Formula & Case & Functional & Remark & Result \\
\hline
elementary step NH3* + O* → NH2* + OH* on Rh(111) & - & harmonic transition-state theory on optB88-vdW//rev-vdW-DF2 & the same calculation in rev-vdW-DF2 missed its lab check on barriers; a lower minimum lies just before the saddle & log10 k_fwd (s⁻¹ per site, unit coverages) at 200 °C 2.2; log10 k_fwd (s⁻¹ per site, unit coverages) at 300 °C 4.0; log10 k_fwd (s⁻¹ per site, unit coverages) at 400 °C 5.3 \\
the reaction CCCCC* → CCCC* + C* on Si-terminated TaSi2(10-12) & - & harmonic transition-state theory on rev-vdW-DF2 & this method missed its lab check on barriers; the surface itself rearranges & decadic logarithm of the forward rate coefficient in s⁻¹ at 200 °C -0.5; decadic logarithm of the forward rate coefficient in s⁻¹ at 300 °C 1.9; decadic logarithm of the forward rate coefficient in s⁻¹ at 400 °C 3.6; log₁₀(k_−1/s⁻¹), reverse step, per site with θ = 1 for each reacting adsorbate, T = 300 °C -1.1 \\
the reaction CH3CHO* → CH3CO* + H* on Si-terminated IrSi(011) (axes b < a < c) & - & harmonic transition-state theory on rev-vdW-DF2 & this method missed its lab check on barriers & decadic logarithm of the forward rate coefficient in s⁻¹ at 200 °C 8.4; decadic logarithm of the forward rate coefficient in s⁻¹ at 300 °C 9.2; decadic logarithm of the forward rate coefficient in s⁻¹ at 400 °C 9.8; log₁₀(k_−1/s⁻¹), reverse step, per site with θ = 1 for each reacting adsorbate, T = 300 °C 6.9; log10 of the reaction probability per incident gas molecule at 300 °C 0.0 \\
the reaction SiCl2F* → SiClF* + Cl* on Si-terminated hexagonal MoSi2(10-11) & - & harmonic transition-state theory on optB88-vdW//rev-vdW-DF2 & the same calculation in rev-vdW-DF2 missed its lab check on barriers; the saddle has no imaginary mode on a rigid slab & decadic logarithm of the forward rate coefficient in s⁻¹ at 200 °C 11.2; decadic logarithm of the forward rate coefficient in s⁻¹ at 300 °C 11.4; decadic logarithm of the forward rate coefficient in s⁻¹ at 400 °C 11.6; log₁₀(k_−1/s⁻¹), reverse step, per site with θ = 1 for each reacting adsorbate, T = 300 °C 6.0 \\
reaction Mo((CH3)3CN)2(CH3NCH2)(N(CH3)2)* → Mo((CH3)3CN)2(N(CH3)2)* + CH3NCH2* on Si-terminated Mo3Si(110) & - & harmonic transition-state theory on rev-vdW-DF2 & this method missed its lab check on barriers; the barrier may be too low, as DFT didn't follow the whole path & decadic logarithm of the forward rate coefficient in s⁻¹ at 200 °C 9.4; decadic logarithm of the forward rate coefficient in s⁻¹ at 300 °C 10.1; decadic logarithm of the forward rate coefficient in s⁻¹ at 400 °C 10.5; log₁₀(k_−1/s⁻¹), reverse step, per site with θ = 1 for each reacting adsorbate, T = 300 °C 3.2 \\
SiCl4* → SiCl3* + Cl* on Ir(111) & - & harmonic transition-state theory on optB88-vdW//rev-vdW-DF2 & the same calculation in rev-vdW-DF2 missed its lab check on barriers; the saddle is mainly another motion than the bond's breaking & decadic logarithm of the forward rate coefficient in s⁻¹ at 200 °C 5.4; decadic logarithm of the forward rate coefficient in s⁻¹ at 300 °C 6.6; decadic logarithm of the forward rate coefficient in s⁻¹ at 400 °C 7.4; log₁₀(k_−1/s⁻¹), reverse step, per site with θ = 1 for each reacting adsorbate, T = 300 °C -4.8; log10 of the reaction probability per incident gas molecule at 300 °C -4.3 \\
MoO(OH)F2* → MoO2F2* + H* on Mo(110) & - & harmonic transition-state theory on RPBE//rev-vdW-DF2 & - & decadic logarithm of the forward rate coefficient in s⁻¹ at 200 °C 5.8; decadic logarithm of the forward rate coefficient in s⁻¹ at 300 °C 7.1; decadic logarithm of the forward rate coefficient in s⁻¹ at 400 °C 8.1; log₁₀(k_−1/s⁻¹), reverse step, per site with θ = 1 for each reacting adsorbate, T = 300 °C -2.5 \\
reaction WH(Cp)* → W(Cp)* + H* on W(110) & - & harmonic transition-state theory on rev-vdW-DF2 & this method missed its lab check on barriers & decadic logarithm of the forward rate coefficient in s⁻¹ at 200 °C 8.1; decadic logarithm of the forward rate coefficient in s⁻¹ at 300 °C 9.0; decadic logarithm of the forward rate coefficient in s⁻¹ at 400 °C 9.7; log₁₀(k_−1/s⁻¹), reverse step, per site with θ = 1 for each reacting adsorbate, T = 300 °C 10.6 \\
reaction CH2CO* → CH2* + CO* on Ni-terminated δ-Ni2Si(100) (axes b < a < c) & - & harmonic transition-state theory on RPBE//rev-vdW-DF2 & - & decadic logarithm of the forward rate coefficient in s⁻¹ at 200 °C 12.5; decadic logarithm of the forward rate coefficient in s⁻¹ at 300 °C 12.6; decadic logarithm of the forward rate coefficient in s⁻¹ at 400 °C 12.7; log₁₀(k_−1/s⁻¹), reverse step, per site with θ = 1 for each reacting adsorbate, T = 300 °C 5.6; log10 of the reaction probability per incident gas molecule at 300 °C -0.1 \\
reaction Ni(CH2CHCH)(Cp)* → Ni(Cp)* + CH2CHCH* on Ni/Si-terminated NiSi(111) & - & harmonic transition-state theory on rev-vdW-DF2 & this method missed its lab check on barriers & decadic logarithm of the forward rate coefficient in s⁻¹ at 200 °C 7.3; decadic logarithm of the forward rate coefficient in s⁻¹ at 300 °C 8.2; decadic logarithm of the forward rate coefficient in s⁻¹ at 400 °C 8.9; log₁₀(k_−1/s⁻¹), reverse step, per site with θ = 1 for each reacting adsorbate, T = 300 °C 2.5 \\
the reaction CH2C(CH2)NH2* → CH2C(CH2)NH* + H* on Si-terminated NiSi2(111) & - & harmonic transition-state theory on r²SCAN+rVV10//rev-vdW-DF2 & the same calculation in rev-vdW-DF2 missed its lab check on barriers & decadic logarithm of the forward rate coefficient in s⁻¹ at 200 °C 6.0; decadic logarithm of the forward rate coefficient in s⁻¹ at 300 °C 7.2; decadic logarithm of the forward rate coefficient in s⁻¹ at 400 °C 8.0; log₁₀(k_−1/s⁻¹), reverse step, per site with θ = 1 for each reacting adsorbate, T = 300 °C 3.4 \\
reaction Sc(cyclo[CCHCHCHCH])(Me-amd)(Cp)* → Sc(Me-amd)(Cp)* + cyclo[CCHCHCHCH]* on Al/Sc-terminated Al3Sc(111) & Me-amd: N,N'-dimethylacetamidinate & harmonic transition-state theory on optB88-vdW//rev-vdW-DF2 & the same calculation in rev-vdW-DF2 missed its lab check on barriers & decadic logarithm of the forward rate coefficient in s⁻¹ at 200 °C 6.7; decadic logarithm of the forward rate coefficient in s⁻¹ at 300 °C 7.6; decadic logarithm of the forward rate coefficient in s⁻¹ at 400 °C 8.3; log₁₀(k_−1/s⁻¹), reverse step, per site with θ = 1 for each reacting adsorbate, T = 300 °C 7.9 \\
CH3CH2CH2CH2(ads) → CH3CH2CH2CH(ads) + H(ads) on NiAl(110) with mixed Al/Ni termination & - & harmonic transition-state theory on optB88-vdW//rev-vdW-DF2 & the same calculation in rev-vdW-DF2 missed its lab check on barriers & decadic logarithm of the forward rate coefficient in s⁻¹ at 200 °C 5.3; decadic logarithm of the forward rate coefficient in s⁻¹ at 300 °C 6.6; decadic logarithm of the forward rate coefficient in s⁻¹ at 400 °C 7.6; log₁₀(k_−1/s⁻¹), reverse step, per site with θ = 1 for each reacting adsorbate, T = 300 °C 8.9 \\
the reaction Ru(CH2CHCHCH2)(PhEt)* → Ru(CH2CHCHCH2)* + PhEt* on Ru(0001) precovered with 7.5 NH per nm² & 1.59 nm² cell, PhEt: ethylbenzene & harmonic transition-state theory on r²SCAN+rVV10//rev-vdW-DF2 & the same calculation in rev-vdW-DF2 missed its lab check on clean surfaces' barriers; the saddle is mainly another motion than the bond's breaking; may be too fast, as any rise to the separated fragments isn't counted & decadic logarithm of the forward rate coefficient in s⁻¹ at 200 °C 9.6; decadic logarithm of the forward rate coefficient in s⁻¹ at 300 °C 10.3; decadic logarithm of the forward rate coefficient in s⁻¹ at 400 °C 10.8; log10 of the reactive sticking probability at 300 °C, assuming no blocking by the layer 0.0 \\
reaction Co(cyclo[C(CHCH3)CHCHCHCH])(EtCp)* → Co(EtCp)* + cyclo[C(CHCH3)CHCHCHCH]* on Co(0001) & - & harmonic transition-state theory on r²SCAN+rVV10//rev-vdW-DF2 & the same calculation in rev-vdW-DF2 missed its lab check on barriers; its magnetic state may differ from rev-vdW-DF2's & decadic logarithm of the forward rate coefficient in s⁻¹ at 200 °C 4.4; decadic logarithm of the forward rate coefficient in s⁻¹ at 300 °C 6.0; decadic logarithm of the forward rate coefficient in s⁻¹ at 400 °C 7.1; log₁₀(k_−1/s⁻¹), reverse step, per site with θ = 1 for each reacting adsorbate, T = 300 °C 1.7 \\
Al(CH2CHCH2)Cl(ads) → Al(CH2CHCH2)(ads) + Cl(ads) on IrAl(110) with mixed Al/Ir termination & - & harmonic transition-state theory on RPBE//rev-vdW-DF2 & - & decadic logarithm of the forward rate coefficient in s⁻¹ at 200 °C 2.4; decadic logarithm of the forward rate coefficient in s⁻¹ at 300 °C 4.3; decadic logarithm of the forward rate coefficient in s⁻¹ at 400 °C 5.6; log₁₀(k_−1/s⁻¹), reverse step, per site with θ = 1 for each reacting adsorbate, T = 300 °C 13.1 \\
elementary step RuH(PF3)* + * → RuH* + PF3* on Al-terminated RuAl(100) & - & harmonic transition-state theory on rev-vdW-DF2 & this method missed its lab check on barriers & decadic logarithm of the forward rate coefficient in s⁻¹ at 200 °C -5.0; decadic logarithm of the forward rate coefficient in s⁻¹ at 300 °C -1.7; decadic logarithm of the forward rate coefficient in s⁻¹ at 400 °C 0.5 \\
the reaction CHNH* → CNH* + H* on Si/Ti-terminated Ti5Si3(0001) & - & harmonic transition-state theory on rev-vdW-DF2 & this method missed its lab check on barriers; the program warned about an electronic state; the barrier may be too low, as DFT didn't follow the whole path & decadic logarithm of the forward rate coefficient in s⁻¹ at 200 °C 3.3; decadic logarithm of the forward rate coefficient in s⁻¹ at 300 °C 5.1; decadic logarithm of the forward rate coefficient in s⁻¹ at 400 °C 6.3; log₁₀(k_−1/s⁻¹), reverse step, per site with θ = 1 for each reacting adsorbate, T = 300 °C -1.3 \\
CH3CH(CH3)NCCHNC(CH3)CH3(a) → CH3CH(CH3)NCCHN(a) + CH3CCH3(a), CoSi(100), Co/Si termination & - & harmonic transition-state theory on optB88-vdW//rev-vdW-DF2 & the same calculation in rev-vdW-DF2 missed its lab check on barriers & decadic logarithm of the forward rate coefficient in s⁻¹ at 200 °C 2.8; decadic logarithm of the forward rate coefficient in s⁻¹ at 300 °C 4.8; decadic logarithm of the forward rate coefficient in s⁻¹ at 400 °C 6.2; log₁₀(k_−1/s⁻¹), reverse step, per site with θ = 1 for each reacting adsorbate, T = 300 °C 5.4; log10 of the reaction probability per incident gas molecule at 300 °C 0.0 \\
elementary step SiH3* + * → SiH2* + H* on NbSi2(10-12) with Si termination & - & harmonic transition-state theory on rev-vdW-DF2 & this method missed its lab check on barriers & decadic logarithm of the forward rate coefficient in s⁻¹ at 200 °C 12.4; decadic logarithm of the forward rate coefficient in s⁻¹ at 300 °C 12.5; decadic logarithm of the forward rate coefficient in s⁻¹ at 400 °C 12.6; log₁₀(k_−1/s⁻¹), reverse step, per site with θ = 1 for each reacting adsorbate, T = 300 °C 8.8 \\
dissociation of MoO(HCl)(NH2)Cl* into MoO(NH2)Cl* and HCl* on Mo/N-terminated β-Mo2N(001) & - & harmonic transition-state theory on r²SCAN+rVV10//rev-vdW-DF2 & the same calculation in rev-vdW-DF2 missed its lab check on barriers & decadic logarithm of the forward rate coefficient in s⁻¹ at 200 °C 9.1; decadic logarithm of the forward rate coefficient in s⁻¹ at 300 °C 9.7; decadic logarithm of the forward rate coefficient in s⁻¹ at 400 °C 10.1; log₁₀(k_−1/s⁻¹), reverse step, per site with θ = 1 for each reacting adsorbate, T = 300 °C 6.1 \\
the reaction RhCl(CO)2* + Al* → Rh(CO)2* + AlCl* on Al/Rh-terminated RhAl(110) & - & harmonic transition-state theory on r²SCAN+rVV10//rev-vdW-DF2 & the same calculation in rev-vdW-DF2 missed its lab check on barriers; close to its periodic image, so may depend on the cell's size & log10 k_fwd (s⁻¹ per site, unit coverages) at 200 °C 8.9; log10 k_fwd (s⁻¹ per site, unit coverages) at 300 °C 9.7; log10 k_fwd (s⁻¹ per site, unit coverages) at 400 °C 10.3; log₁₀(k_−1/s⁻¹), reverse step, per site with θ = 1 for each reacting adsorbate, T = 300 °C -5.0 \\
the reaction NHNH* → 2 NH* on N/Ti-terminated TiN(100) & - & harmonic transition-state theory on optB88-vdW//rev-vdW-DF2 & the same calculation in rev-vdW-DF2 missed its lab check on barriers & decadic logarithm of the forward rate coefficient in s⁻¹ at 200 °C -0.6; decadic logarithm of the forward rate coefficient in s⁻¹ at 300 °C 2.0; decadic logarithm of the forward rate coefficient in s⁻¹ at 400 °C 3.8; log₁₀(k_−1/s⁻¹), reverse step, per site with θ = 1 for each reacting adsorbate, T = 300 °C -1.3; log10 of the reaction probability per incident gas molecule at 300 °C 0.0 \\
conversion of acac* and O* into CH3C(O)CHC(CH2)O* and OH* over Ni(111) & acac: acetylacetonate & harmonic transition-state theory on optB88-vdW//rev-vdW-DF2 & the same calculation in rev-vdW-DF2 missed its lab check on barriers; no saddle was found on the path & log10 k_fwd (s⁻¹ per site, unit coverages) at 200 °C 3.8; log10 k_fwd (s⁻¹ per site, unit coverages) at 300 °C 5.5; log10 k_fwd (s⁻¹ per site, unit coverages) at 400 °C 6.7; log₁₀(k_−1/s⁻¹), reverse step, per site with θ = 1 for each reacting adsorbate, T = 300 °C 6.5 \\
dissociation of adsorbed SiBrI into SiI* and Br* on Si-terminated C54 TiSi2(111) & - & harmonic transition-state theory on r²SCAN+rVV10//rev-vdW-DF2 & the same calculation in rev-vdW-DF2 missed its lab check on barriers; the saddle has no imaginary mode on a rigid slab & decadic logarithm of the forward rate coefficient in s⁻¹ at 200 °C 6.9; decadic logarithm of the forward rate coefficient in s⁻¹ at 300 °C 7.8; decadic logarithm of the forward rate coefficient in s⁻¹ at 400 °C 8.5; log₁₀(k_−1/s⁻¹), reverse step, per site with θ = 1 for each reacting adsorbate, T = 300 °C 7.9 \\
elementary step H2O* + * → OH* + H* on Al3Ti(110) with Al termination & - & harmonic transition-state theory on RPBE//rev-vdW-DF2 & - & decadic logarithm of the forward rate coefficient in s⁻¹ at 200 °C 7.1; decadic logarithm of the forward rate coefficient in s⁻¹ at 300 °C 8.0; decadic logarithm of the forward rate coefficient in s⁻¹ at 400 °C 8.7; log₁₀(k_−1/s⁻¹), reverse step, per site with θ = 1 for each reacting adsorbate, T = 300 °C 2.2; log10 of the reaction probability per incident gas molecule at 300 °C -5.5 \\